Ti occupying Sc sites at the coincidence-lattice interface of Al3Sc(111) against Ta-terminated TaN(0001) (WC structure), one solute atom per 0.87 nm², matched at 1:4 surface cells, rotated by 0°, TaN strained by -1.6% and -1.6%
functional: r2SCAN meta-GGA
remark: not checked against measurements; an idealized interface, with no sites tried inside the TaN; the host has moments that may be an artifact; the conductor would break within itself first
E_seg^FS, substitutional solute from bulk Al3Sc to the Al3Sc fracture surface (negative = bound): -0.24 eV